{"compound": "AlGaIn4Sb6", "space_group": "P3m1, No. 156", "system": "Sn_In center (site 2 of 4), 6.25% Sn", "method": "r²SCAN", "lattice constant a [Å]": 4.556, "lattice constant c [Å]": 22.29, "mean distance from the doped site to its 4 nearest neighbours [Å]": 2.853, "change in volume per atom [%]": 0.675}